SSc2SeTe [P2/m]; rVV10; enthalpy of formation: -1.59 eV per atom
Ti$_6$In$_2$O [No. 123]; PBEsol; enthalpy of formation: -0.77 eV per atom
CsRb3S2 [P-4m2]; vdW-DF; enthalpy of formation: -1.34 eV per atom
Na$_2$AgAuF$_8$ [No. 69]; r2SCAN; enthalpy of formation: -1.90 eV per atom
Ca2AgAl7 [P-4m2]; PBEsol; enthalpy of formation: -0.23 eV per atom
NbCu4 [I4/m]; MS2 (remark: doubtful: it includes the strain energy of another functional's geometry); enthalpy of formation: 0.11 eV per atom
CuAuC$_8$N$_6$ [No. 8]; r2SCAN+D4 (remark: doubtful: it includes the strain energy of another functional's geometry); enthalpy of formation: 0.46 eV per atom
Cd3Pt4Zn [I4/mmm]; HSE06; enthalpy of formation: -0.51 eV per atom
WRhCu$_4$ [No. 216]; SOGGA; enthalpy of formation: 0.12 eV per atom
HfScB$_4$ [No. 191], 2 + 2 superlattice; PET-OMAD-S (machine-learned potential); enthalpy of formation: -0.98 eV per atom
Hf$_3$AgAu$_2$Zn$_6$ [No. 71]; PET-OMat-S (machine-learned potential); enthalpy of formation: -0.17 eV per atom
Y$_3$Sc$_2$AlN$_6$ [No. 123]; HSE06; enthalpy of formation: -1.61 eV per atom
PdSnSb2 [Cmmm]; PBEsol; enthalpy of formation: -0.19 eV per atom
Ti$_4$PtLi [No. 123]; r2SCAN; enthalpy of formation: -0.26 eV per atom
AuCN [P6mm]; r2SCAN+D3(BJ) (remark: doubtful); enthalpy of formation: 0.32 eV per atom
Rb$_2$Cs$_2$Zn$_4$As$_3$P [No. 8]; r2SCAN; enthalpy of formation: -0.56 eV per atom